DFT (PBEsol) gives In2O [Pn-3m] a DOS near E_F (about ±0.2 eV) of 0.526 states/eV per atom, a C11 of 74.04 GPa, a C12 of 48.49 GPa and a C44 of -11.79 GPa. DFT (PBEsol) gives Bi2RuAlO6 [C2/m] (P = 3 GPa) (remark: doubtful) a DOS near E_F (about ±0.2 eV) of 0.340 states/eV per atom, a near-E_F spin polarization of -18.06 % and a max. atomic spin moment m_s of 0.518 μ_B. DFT (PBE) gives WP2 [C2/m] ((010) in-plane biaxial strain of +1%, no out-of-plane cell relaxation) a DOS near E_F (about ±0.2 eV) of 0.280 states/eV per atom. DFT (PBE) gives Li2PdPbO4 [I-4m2] a DOS near E_F (about ±0.2 eV) of 0.225 states/eV per atom. DFT (LDA) gives CoPt2Ni [Pmmm] (-1.5% biaxial strain in the (001) plane) a DOS near E_F (about ±0.2 eV) of 1.324 states/eV per atom, a mean magnitude of the group velocity on the Fermi surface of 2.940 10⁵ m/s, a near-E_F spin polarization of -28.62 % and a max. atomic spin moment m_s of 1.737 μ_B. DFT (r2SCAN) gives TiIrCo2 [P4/mmm] a DOS near E_F (about ±0.2 eV) of 0.950 states/eV per atom and a mean magnitude of the group velocity on the Fermi surface of 3.220 10⁵ m/s. DFT (r2SCAN) gives Mo6AgPt [Pm-3] a DOS near E_F (about ±0.2 eV) of 0.739 states/eV per atom. DFT (PBE) predicts that FeCo3GeSi3 [R3] has a DOS near E_F (about ±0.2 eV) of 0.612 states/eV per atom, a near-E_F spin polarization of -61.13 % and a max. atomic spin moment m_s of 0.508 μ_B. SCAN gives L12 NbRu3 a DOS near E_F (about ±0.2 eV) of 1.076 states/eV per atom and a mean magnitude of the group velocity on the Fermi surface of 4.973 10⁵ m/s. DFT (PBEsol) predicts that LiAlNb2O6 [Pmm2] (P = 2 GPa) has a DOS near E_F (about ±0.2 eV) of 0.416 states/eV per atom. PBEsol+D3(BJ) gives CuSn3O4 [P4mm] ((001) in-plane biaxial strain of +1.6%, no out-of-plane cell relaxation) a DOS near E_F (about ±0.2 eV) of 0.228 states/eV per atom. PW91 gives ordered CoNiGe0.5Si1.5 [Pm] (-1.5% equibiaxial strain in (001)) a DOS near E_F (about ±0.2 eV) of 0.372 states/eV per atom. DFT (PBEsol) gives PdCu4Al4Sn [Cm] (+1% biaxial strain in the (001) plane) (remark: doubtful: the k-mesh, or the interpolation on it, may be too coarse) a DOS near E_F (about ±0.2 eV) of 0.242 states/eV per atom. RPBE+D3 predicts that MgCu4Sn [F-43m] (remark: doubtful) has a DOS near E_F (about ±0.2 eV) of 0.148 states/eV per atom. r²SCAN+rVV10 gives ZrSi4Ge5 [I-4m2] a DOS near E_F (about ±0.2 eV) of 0.211 states/eV per atom. DFT (PBEsol) gives Ag3Cu2NiSn2 [R3m] (P = 4 GPa) a DOS near E_F (about ±0.2 eV) of 0.354 states/eV per atom. DFT (r2SCAN) predicts that Sr2ZrRuO6 [P4/mmm] has a DOS near E_F (about ±0.2 eV) of 0.177 states/eV per atom, a near-E_F spin polarization of -99.67 % and a max. atomic spin moment m_s of 1.474 μ_B. DFT (r2SCAN) predicts that Pb2NbZrO6 [P4/mmm] has a DOS near E_F (about ±0.2 eV) of 0.346 states/eV per atom. WC gives ZrTi2CoSi4 [Pm] a DOS near E_F (about ±0.2 eV) of 0.594 states/eV per atom. DFT (PBE) gives Rb2Sn2O5 [P4/mmm] (under uniaxial strain of -2.4% in the [100] direction) a DOS near E_F (about ±0.2 eV) of 0.092 states/eV per atom, a strain energy E_s of 1.449 meV/atom and a σ (uniaxial, tension positive) of -1.142 GPa. DFT (PBE) predicts that W2MoGeSi5 [Cm] (remark: doubtful) has a DOS near E_F (about ±0.2 eV) of 0.104 states/eV per atom. DFT (PBEsol) predicts that BaIn [Pm-3m] has a DOS near E_F (about ±0.2 eV) of 0.848 states/eV per atom and a mean magnitude of the group velocity on the Fermi surface of 4.891 10⁵ m/s. DFT (r2SCAN) predicts that VTiGe2 [P-6m2] has a DOS near E_F (about ±0.2 eV) of 0.575 states/eV per atom and a mean magnitude of the group velocity on the Fermi surface of 4.521 10⁵ m/s. DFT (r2SCAN) predicts that AuIn2Sn2 [C2/c] (under uniaxial strain of +3.6% in the [001] direction) has a DOS near E_F (about ±0.2 eV) of 0.418 states/eV per atom and a σ (uniaxial, tension positive) of 1.707 GPa.